First-principles data

- α-cristobalite SiO2(101) with 4.9 single silanols per nm², band of the O-H stretch of OH bonded to Si (2 modes per cell) at the reacting site after the step Ga-O-H* + HfCl4 → Ga-O-HfCl3* + HCl (earlier: GaMe3 binds at O-H and loses Me as CH4, then H2O replaces the grafted group's Me with OH, releasing CH4 (twice)), 1.6 nm² cell: PBEsol (remark: another conformer than in r2SCAN+rVV10; the product may have lower forms) mean bond distance of the stretching bonds 0.976 Å
- one Zn adatom at the triangular-microfaceted B step of the Au(111) surface: transition-state theory on PBEsol with r²SCAN+rVV10's prefactor (remark: the same calculation in r2SCAN+rVV10 missed its lab check on barriers) edge-diffusion jump rate per path along the base of the step at 25 °C 5e+09 s⁻¹, edge-diffusion jump rate per path along the base of the step at 100 °C 1.6e+10 s⁻¹, edge-diffusion jump rate per path along the base of the step at 250 °C 6.4e+10 s⁻¹
- hydroxylated wurtzite ZnO(0001), with 5.6 bridging OH per nm², ordered monolayer of the aminosilane C16H37NSi (O-H* + R-SiMe2(NMe2) → O-SiMe2R* + HNMe2, R = dodecyl), 1-molecule cell, 2.77 molecules/nm²: rev-vdW-DF2 (remark: the polar slab has an unscreened field) number of gauche defects in the tails 0 per cell, average number of bonds to the surface 1 per molecule, molecule–substrate bond length d(Si–O) 1.65 Å
- NbSi2 in P6222, #180, rhodium hopping between interstitial positions: PBEsol on r²SCAN geometries (remark: not checked against measurements) migration barrier Em (∥ [100]) 1.71 eV, activation energy for migration in three dimensions 2.11 eV, transition-state solution energy of Rh, highest saddle, vs. elemental bulk Rh 3.74 eV
- Si(100)-(2×1):Cl with one Cl per dimer Si atom, one impact of a neutral 25 eV Ne atom, θ = 0°, impact point 0.1 Å from the uppermost Si atom, impact parameter 0.75 Å to an Cl at +1.9 Å and 0.10 Å to an Si at 0 Å relative to the top, Ts = 0 K, at the instant of maximum projectile force: r²SCAN molecular dynamics (remark: one trajectory, not a mean) projectile force F_proj 35.3 eV/Å, projectile–Cl nearest-neighbor distance 1.40 Å, projectile position along the inward surface normal, with the highest host atom as zero -2.89 Å, projectile KE 9.46 eV
- amorphous In-Ga-Zn oxide (In:Ga:Zn = 1:1:4), O atom (bonded to 1 Ga and 3 Zn; 3.65 Å from the defect) at interstitial H (charge +1; as a hydroxyl; nearest metals Zn at 2.3 Å, Ga at 2.4 Å, Zn at 2.5 Å, Ga at 2.6 Å and Zn at 3.1 Å): HSE06 on r²SCAN geometries (remark: such values missed their lab check; a learned potential made the glass; includes a lasting rearrangement of the glass) ¹⁷O quadrupolar coupling constant C_Q -2.21 MHz
- hexagonal BN, silicon–boron defect pair (SiB–BN), at the measured lattice, charge 0, spin 1/2, about Cs symmetry, nucleus: N with 2 B at 1.43 to 1.45 Å and 1 Si at 1.66 Å, 3.01 Å from the atom with the most spin, mean of 2 alike: r²SCAN on HSE06 geometries ¹⁴N NQCC -0.90 MHz, local spin population from Voronoi analysis 0.011 electrons
- MoSi2 in I4/mmm, #139, molybdenum-site lanthanum (LaMo): r2SCAN (remark: not checked against measurements; may not be converged with the cell's size) heat of solution of lanthanum (references: bulk La and bulk Mo) 7.30 eV
- rutile TiO2, titanium-site magnesium (MgTi), spin state with total moment 0 μB for defect charge 0 and 1 μB for defect charge -1, metastable form of the defect at charge -1: DD-r²SCAN (remark: the same atoms are lower as another defect; one charge is never the lowest (negative U); depends on the cell's size) configuration-coordinate difference ΔQ between the q = 0 and q = -1 equilibrium geometries 1.69 amu^½ Å, maximum ionic displacement between the 0 and -1 charge states 0.12 Å
- bare TiN(100), C atom (in C3H9Si; bonded to 3 H and Si; one of 3 alike) of the adsorbed product of the step SiMe3(NHSiMe3) → SiMe3* + NHSiMe3*, coverage 0.86 per nm²: r²SCAN on r²SCAN+rVV10 geometries (remark: the program warned about the relaxation's electronic state; the product may have lower forms) ground-state partial charge on C from Bader analysis -0.76 e, range (max − min) of C 1s shifts over like atoms in the initial-state approximation 0.15 eV
- unmodified AlN (10-10) surface, ordered monolayer of the thiol C11H22S (R-SH → RS* + H*, R = undec-10-enyl, H* on a surface anion), 2-molecule cell, 2.59 molecules/nm²: BEEF-vdW on rev-vdW-DF2 geometries (remark: this kind of calculation missed its lab check; such changes were mostly too negative) work function shift relative to the uncoated surface, from the vacuum potential step in the absence of band bending -0.49 eV
- dimerized Si0.5Ge0.5(100)-(2×1) with all dimer atoms singly capped by hydrogen, etch step (*Ge)2(*SiH)Ge• + HCl(g) → (*Ge)2(*SiH)GeCl + H(g) (the dangling bond taking Cl from HCl), cell area 1.22 nm²: rev-vdW-DF2//r²SCAN+rVV10 (remark: r2SCAN+rVV10 missed its lab check on barriers; one random arrangement of the alloy; semilocal DFT tends to lower or remove radicals' barriers) activation barrier relative to the adsorbed reactants 1.08 eV, transition state energy ETS referenced to the free reactants 0.85 eV, energy barrier for the back reaction from the adsorbed product complex -0.01 eV, overall activation energy (maximum energy rise from any state to any later state, desorption included) 1.14 eV
- 4H-SiC:Mg (P63mc, 1.56% of C sites, [Mg] = 7.6×10²⁰ cm⁻³), dopants neutral and periodically repeated, site with 4 Si nearest neighbours (hexagonal), cell held at the undoped r2SCAN lattice, Wyckoff site symmetry m, SOC off: HSE06 on r²SCAN geometries (remark: not checked against measurements; another form is close in energy, and other methods may prefer it) computed lowest min.-spin in-gap IB mean energy, E − E_VBM 1.68 eV, computed low-energy edge of the first minority-channel impurity band in the forbidden gap, referenced to the valence band edge 1.53 eV, computed E_top − E_VBM of the lowest minority-spin in-gap impurity band 1.72 eV, filling fraction of the lowest-lying minority-spin impurity band within the gap 100 %, share on Mg of the lowest minority-spin impurity band in the gap 1 %, lowest minority-spin in-gap IB weight on Mg's neighbors 31 %
- the second transition state in the aqueous cleavage of the Si-O bond of Si(OSiH3)(CH3)2-OSiH3 (a cluster model of a low-k organosilicate) by H2F3⁻, 3 further explicit waters, etchant at 1 mol/L, associative path; at this point: Si-O breaks: ωB97M-V/SMD//B3LYP-D4 Si-O WBO (bond to leaving group) 0.19, central Si atomic charge (IAO) 1.72 e, IAO charge on the leaving O -0.91 e
- a single Sn adatom at a B step (with a triangular microfacet) of Rh(111): PBEsol nearest-neighbor Rh distance at the step foot 2.68 Å, adatom Bader charge at the step's foot 0.53 e, absolute Hirshfeld spin moment at the foot of the step 0.00 Bohr magnetons
- α-GaN, manganese–aluminum defect pair (MnGa–AlGa), charge +1, spin 3/2, about C1 symmetry, nucleus: N with 1 Mn at 1.88 Å and 3 Ga at 2.00 to 2.01 Å, 1.88 Å from the atom with the most spin: HSE06 site-projected net spin of p character (PAW sphere) -0.091 electrons